First-principles data

| formula | symmetry | case | functional | result |
|---|---|---|---|---|
| GaAl$_3$As$_4$ | P6$_3$mc | (11-20) surface plane | r²SCAN+rVV10 | ionization potential 5.54 eV |
| TlPb$_6$BiNiSi$_6$O$_{21}$ | P-1 | - | r2SCAN | bulk modulus 43 GPa |